DFT results

[HSEsol] 1T-NbSe2 (space group P-3m1): DOS within ~0.4 eV of E_F = 0.461 states/eV per atom
[TM] Hf10PtSb5 (hafnium platinum antimonide) (space group C2), neutral point defect H_i, 32-atom supercell: DOS within ~0.4 eV of E_F = 0.613 states/eV per atom
[LDA] YbNiC2 (ytterbium nickel carbide) (space group Amm2), neutral point defect V_Yb, 32-atom supercell: DOS within ~0.4 eV of E_F = 3.068 states/eV per atom, degree of spin polarisation around E_F = -15.26 %, total spin magnetic moment of the cell = 1.165 μB, maximum local spin moment = 0.165 μB
[LDA] MgY4Ga3 intermetallic (space group P4/mmm), neutral point defect V_Mg, 32-atom supercell: DOS within ~0.4 eV of E_F = 0.625 states/eV per atom